r2SCAN run on SrZnV2O7 (strontium zinc vanadium oxide) (space group P21/c), (10-2) surface plane, O termination above O and O finished: surface formation energy = 0.59 J m⁻²
r2SCAN+rVV10 run on AgIn2AsSe2 (space group I-4m2), (001) surface plane, half a plane of Ag termination above Se finished: surface formation energy = 0.32 J m⁻²
r2SCAN run on Ag2InGaO4 (silver indium gallium oxide) (space group P-3m1), (10-10) surface plane, AgO2 termination above InGa finished: surface formation energy = 0.63 J m⁻²
r2SCAN run on Au3SnP7 (gold tin phosphide) (space group P21/m), (100) surface plane, Au2Sn termination above 2 P finished: surface formation energy = 0.60 J m⁻²